PBE0-D3(BJ)/SMD//B3LYP-D4 with 12 explicit outer waters predicts that the loss of H⁺ and H$_{2}$O from the neutral complex [Si(C$_{2}$HO$_{4}$)(OH)$_{3}$(H$_{2}$O)] to form [Si(C$_{2}$O$_{4}$)(OH)$_{3}$]⁻ in water (ligand, in any protonation state: oxalate) (remark: the same calculation in ωB97M-V/SMD missed its lab check; the method's mean absolute error on like measurements is 2.2 log units) has an acidity constant pK_a at 25 °C of -3.1.
ωB97M-V/SMD//B3LYP-D4 with 12 explicit outer waters predicts that the solution equilibrium C$_{4}$H$_{6}$O$_{4}$ ⇄ C$_{4}$H$_{5}$O$_{4}$⁻ + H⁺ (solvent: water) (ligand, in any protonation state: succinate) (remark: the method's mean absolute error on like measurements is 1.1 log units) has an acidity constant pK_a at 25 °C of 4.8 and a ΔG°_rxn(25 °C) of 27.3 kJ/mol.
LC-ωPBE-D3(BJ)/SMD//B3LYP-D4 with no outer waters and a literature proton hydration energy predicts that the aqueous equilibrium [Ti(C6H4O2)(OH)2(H2O)2] ⇌ [Ti(C6H4O2)(OH)3(H2O)]⁻ + H⁺ (ligand, in any protonation state: catecholate) (remark: the same calculation in ωB97M-V/SMD missed its lab check; the method's mean absolute error on like measurements is 4.1 log units) has an acidity constant pK_a at 25 °C of 5.8.
ωB97M-V/SMD//B3LYP-D4 with 12 explicit outer waters predicts that the aqueous equilibrium [Fe(C2H7NO)(H2O)5]³⁺ ⇌ [Fe(C2H6NO)(H2O)4]²⁺ + H2O + H⁺ (ligand, in any protonation state: ethanolamine) (remark: this method missed its lab check; the method's mean absolute error on like measurements is 1.6 log units) has an acidity constant pK_a at 25 °C of 2.1 and a ΔG°_rxn(25 °C) of 12.2 kJ/mol.